DFT results

Q: What does r2SCAN give for tetragonal Mn2Fe (I4/mmm)?
A: The minimum anti-site pair energy is -0.08 eV.

Task: estimate the r2SCAN result for triclinic SrGaSbO5 (P-1) (without spin polarization).
Answer: bulk elastic modulus 103 GPa

Q: What does HSE06 with spin-orbit coupling where it matters, averaged at 300 K, over all directions give for triclinic ordered CuIn0.5Al0.5Se0.5S1.5 (P1)?
A: The average hole effective mass (HSE06) is 0.90 m₀.

Q: What does r²SCAN+rVV10 give for monoclinic Bi2W3O10(TeO3)2 (C2/c)?
A: The E_f is -1.9 eV/atom.

Task: estimate the r²SCAN+rVV10 result for monoclinic ErBiCl6 (C2).
Answer: average volume per atom 30 Å³/atom

Q: What does a search for surface states (r²SCAN, from the crystal's gap and with no slab) give for orthorhombic Ba2GeSe (Cmcm) (remark: with no slab calculated)?
A: The calculated Eg(surface, semilocal) is 0.00 eV.

Q: What does HSE06 give for triclinic NiSnF4 (P-1)?
A: The average volume per atom is 14 Å³/atom.

Q: What does r2SCAN give for a (001)-oriented surface of orthorhombic TmFe2Al (Pmma)?
A: The work function is 3.7 eV.

Task: estimate the DD-r²SCANH with spin-orbit coupling result for Zr6O11 (Pmm2).
Answer: DD-r²SCANH direct–fundamental gap difference Eg,dir − Eg 0.47 eV

Task: estimate the r²SCAN, against HSE06's band edges result for substitutional magnesium on the zirconium site (Mg_Zr) in tetragonal ordered Zr0.75Ti0.25O2 (I-42m).
Answer: acceptor ionization energy 1.18 eV, depth of the deepest CTL from the closest band edge 1.18 eV, defect emission peak energy 2.97 eV and defect capture barrier Eb (classical) 1.77 eV

Task: estimate the r2SCAN result for rhombohedral Y2Cu16Al (R3m).
Answer: E_f -0.1 eV/atom

Q: What does r²SCAN+rVV10 give for monoclinic ZrGa15Bi8P8 (C2) (remark: the magnetic order is undecided)?
A: The net magnetization is 0.0 μB/atom.

Task: estimate the PBEsol result for orthorhombic AlHf23N12 (Pmm2).
Answer: average volume per atom 15 Å³/atom

Q: What does r2SCAN give for the (02-21) surface of Ca4Mg3 (R-3)?
A: The work function is 2.9 eV.

Q: What does r²SCAN, against HSE06's band edges give for the oxygen self-interstitial (O_i) in tetragonal Sr2PtTiO6 (I4/m)?
A: The acceptor ionization energy is 2.09 eV and the depth of the deepest CTL from the closest band edge is 0.50 eV.

Task: estimate the r2SCAN result for rhombohedral Zr5Tl2C3 (R-3m).
Answer: modulus of rigidity 90 GPa and Young's modulus 222 GPa